SnGeS3, sheet
functional: HSE06@PBE
valence band maximum below the vacuum level: 6.23 eV

USbAsO6, sheet
functional: PBEsol
remark: doubtful
valence band maximum below the vacuum level: 6.31 eV

Hf3TiS8, sheet
functional: HISS
valence band maximum below the vacuum level: 7.31 eV

MgSSeSn, 2D sheet, isotropic in-plane strain of +1.5%
functional: HSE06
remark: doubtful
valence band maximum below the vacuum level: 6.20 eV

InGa2TeSe2, sheet, +3% uniaxial strain in its plane, at right angles to a shortest lattice vector, other dimensions held
functional: r2SCAN
remark: doubtful
valence band maximum below the vacuum level: 5.53 eV

I₂Mg, 2D sheet
functional: HSE06
valence band maximum below the vacuum level: 7.13 eV

MoO₆W, 2D sheet, isotropic in-plane strain of -1%
functional: LDA
remark: doubtful
valence band maximum below the vacuum level: 8.98 eV

Se₂SnZn, 2D sheet, isotropic in-plane strain of +3.6%
functional: PBEsol
remark: doubtful
valence band maximum below the vacuum level: 5.45 eV

SbScSe₃, 2D sheet, isotropic in-plane strain of -0.8%
functional: r2SCAN
remark: doubtful
valence band maximum below the vacuum level: 6.52 eV

CoI₂, 2D sheet
functional: HSE06
remark: doubtful: this k-mesh is coarse for a metal
valence band maximum below the vacuum level: 6.56 eV

SnInBiTe4, sheet, +3% uniaxial strain along a shortest lattice vector
functional: AM05
remark: doubtful
valence band maximum below the vacuum level: 5.05 eV

S₃TeW₂, 2D sheet
functional: r2SCAN
remark: doubtful
valence band maximum below the vacuum level: 5.95 eV

InSe, sheet, -0.8% uniaxial strain along a shortest lattice vector
functional: PBEsol
valence band maximum below the vacuum level: 6.02 eV

InTe, sheet
functional: r2SCAN+D3(BJ)
valence band maximum below the vacuum level: 5.66 eV

SeSnTe, 2D sheet
functional: HSE06
valence band maximum below the vacuum level: 5.69 eV

Bi₂Ge₂Se₅, 2D sheet
functional: HSE12s
valence band maximum below the vacuum level: 5.92 eV

BrINa₂, 2D sheet, in the unit cell of Ag₂BrI
functional: PBEsol
remark: doubtful
valence band maximum below the vacuum level: 5.95 eV

S₂Sn, 2D sheet, isotropic in-plane strain of +2%
functional: PBEsol+D3(BJ)
valence band maximum below the vacuum level: 6.86 eV

SSe₃Sn₂, 2D sheet
functional: r2SCAN
remark: doubtful
valence band maximum below the vacuum level: 6.49 eV

SeSn, 2D sheet, isotropic in-plane strain of +1.5%
functional: LDA
valence band maximum below the vacuum level: 4.64 eV

W2S2SeTe, sheet
functional: HSE06
remark: doubtful
valence band maximum below the vacuum level: 5.84 eV

SSeSn₂, 2D sheet
functional: PBEsol
valence band maximum below the vacuum level: 4.27 eV

Se₃Sn₄Te, 2D sheet
functional: HSE06
valence band maximum below the vacuum level: 4.21 eV

CdO₆Sn₅, 2D sheet, isotropic in-plane strain of -0.8%
functional: LDA
remark: doubtful
valence band maximum below the vacuum level: 5.08 eV

MoS₃SeW, 2D sheet
functional: revTPSS
remark: doubtful
valence band maximum below the vacuum level: 5.91 eV

TiSn2Se6, sheet, +4% biaxial strain in its plane
functional: PBEsol
valence band maximum below the vacuum level: 5.95 eV

Pb₂SSe, 2D sheet
functional: LDA
remark: doubtful
valence band maximum below the vacuum level: 4.52 eV

SSe₃Zr₂, 2D sheet
functional: vdW-DF-cx
remark: doubtful
valence band maximum below the vacuum level: 5.92 eV

BiGeScTe₄, 2D sheet
functional: PBEsol
remark: doubtful
valence band maximum below the vacuum level: 5.69 eV

ZnCl2, sheet, +0.75% biaxial strain in its plane
functional: HSEsol
valence band maximum below the vacuum level: 8.81 eV

S₂W, 2D sheet, isotropic in-plane strain of -1%
functional: WC
valence band maximum below the vacuum level: 5.62 eV

S₃Sb₄Se₃, 2D sheet, isotropic in-plane strain of +2%
functional: PBEsol
remark: doubtful
valence band maximum below the vacuum level: 5.58 eV